[LAK on r2SCAN geometries] non-crystalline In-Ga oxide of metal composition In:Ga = 1:2, O atom (bonded to 2 In and 1 Ga at 1.85 to 2.05 Å), pristine structure from quench run 3 (remark: such values missed their lab check; a learned potential made the glass): NQCC C_Q for ¹⁷O = 2.29 MHz
[r2SCAN] non-crystalline Ga-Zn oxide of metal composition Ga:Zn = 2:1, O atom (bonded to 3 Ga; to 3 Ga and 1 Zn without the defect; 3.49 Å from the defect) at an O vacancy (charge 0; the missing O was bonded to 3 Ga; nearest metals Ga at 1.6 Å, Ga at 1.7 Å, Zn at 3.4 Å, Zn at 3.4 Å and Ga at 3.5 Å) (remark: such values missed their lab check; a learned potential made the glass; includes a lasting rearrangement of the glass): NQCC C_Q for ¹⁷O = 4.75 MHz, electric field gradient asymmetry parameter = 0.60
[HSE06 on r2SCAN geometries] a-InGaZnO (In:Ga:Zn = 2:1:3), O atom (bonded to 1 In, 1 Ga and 2 Zn; 2.76 Å from the defect) at interstitial H (charge -1; as H on metal; nearest metals Zn at 1.6 Å, In at 1.9 Å, Zn at 2.4 Å, Zn at 2.5 Å and Ga at 2.9 Å) (remark: such values missed their lab check; a learned potential made the glass; usually not the lowest form at this charge): NQCC C_Q for ¹⁷O = -3.32 MHz
[HSE06 on r2SCAN geometries] non-crystalline In-Zn oxide of metal composition In:Zn = 1:5, O atom (of a hydroxyl; neighbours Zn at 1.93 Å (which has 4 O), Zn at 1.93 Å (4 O); H at 1.022 Å; 1.02 Å from the defect) at interstitial H (charge -1; as a hydroxyl; nearest metals Zn at 2.4 Å, Zn at 2.6 Å, Zn at 2.7 Å, Zn at 2.9 Å and Zn at 3.0 Å) (remark: such values missed their lab check; a learned potential made the glass; it may ionize in a larger cell; metals trap two of the electrons, and in HSE06 such forms are almost never as stable as charge +1): NQCC C_Q for ¹⁷O = -4.36 MHz, electric field gradient asymmetry parameter = 0.89
[LAK on r2SCAN geometries] a-InGaZnO (In:Ga:Zn = 5:1:6), O atom (bonded to 1 In and 3 Zn; 3.62 Å from the defect) at interstitial H (charge -1; as a hydroxyl; nearest metals Zn at 2.5 Å, Zn at 2.6 Å, Ga at 2.7 Å, In at 2.7 Å and In at 2.8 Å) (remark: such values missed their lab check; a learned potential made the glass; it may ionize in a larger cell; metals trap two of the electrons, and in HSE06 such forms are almost never as stable as charge +1; includes a lasting rearrangement of the glass): NQCC C_Q for ¹⁷O = -2.43 MHz
[LAK on r2SCAN geometries] a-InGaZnO (In:Ga:Zn = 2:3:1), O atom (bonded to 1 In, 1 Ga and 1 Zn; 3.83 Å from the defect) at an O vacancy (charge 0; the missing O was bonded to 2 In and 1 Ga; nearest metals Ga at 1.5 Å, In at 1.7 Å, In at 2.5 Å, Ga at 2.8 Å and Zn at 3.1 Å) (remark: such values missed their lab check; a learned potential made the glass): NQCC C_Q for ¹⁷O = -5.05 MHz
[r2SCAN with semicore states] amorphous In-Ga-Zn oxide (In:Ga:Zn = 1:4:1), O atom (bonded to 1 In and 2 Ga at 1.83 to 2.20 Å), defect-free, quenched sample 6 (remark: such values missed their lab check; a learned potential made the glass): NQCC C_Q for ¹⁷O = 5.25 MHz
[r2SCAN] non-crystalline In-Zn oxide of metal composition In:Zn = 1:2, O atom (bonded to 1 In and 3 Zn; to 1 In and 4 Zn without the defect; 3.54 Å from the defect) at an O vacancy holding one H (charge +1; as H on metal; the missing O was bonded to 4 Zn; nearest metals Zn at 1.9 Å, Zn at 1.9 Å, Zn at 2.4 Å, Zn at 3.1 Å and Zn at 3.2 Å) (remark: such values missed their lab check; a learned potential made the glass): NQCC C_Q for ¹⁷O = -2.31 MHz, electric field gradient asymmetry parameter = 0.25